Computed values

formula  case  functional  remark  distance from the attacked La to the leaving O [Å]  distance from the attacked La to the molecule's Cl [Å]  distance from the molecule's Cl to the transferred H [Å]  distance from the leaving O to the transferred H [Å]
LaAlO3 (amorphous)  reaction La-O + HCl → La-Cl + H-O of one molecule with one La-O bond, a single representative La–O bond, 2.7 Å, whose attacked La has 7 O nearest neighbours and whose leaving O has 2 Al and 2 La at angles of 77°, 92° and 134° to it, after the reaction step  r²SCAN+rVV10  a learned potential made the glass; other bonds change too; the molecule falls apart with no barrier; the attacked bond doesn't fully break  2.63  2.98  2.88  1.00
amorphous La2Si2O7  reaction La-O + HCl → La-Cl + H-O of one molecule with one La-O bond, at one 2.64 Å bond picked as typical, with the attacked La bonded to 8 O, and the leaving O to 1 Si and 3 La at angles of 94°, 98° and 113° to the bond, in the product  r²SCAN+rVV10  a learned potential made the glass; other bonds change too; the molecule falls apart with no barrier; the attacked bond doesn't fully break  2.75  2.82  3.81  1.05